- Ge, divacancy (V2) (Vac_Ge–Vac_Ge), at the measured lattice, charge -3, spin 1/2, about C1 symmetry, nucleus: Ge with 3 Ge at 2.48 to 2.50 Å, 3.34 Å from the atom with the most spin: HSE06 (remark: probably depends on the cell's size; sensitive to the k-mesh; rough, as it's sensitive to the k-mesh; the isotropic part lacks core polarization) ⁷³Ge principal hyperfine coupling constant of smallest magnitude -82.0 MHz, ⁷³Ge A-tensor principal component (second largest in magnitude) -82.7 MHz, ⁷³Ge principal hyperfine coupling constant (largest in magnitude) -95.0 MHz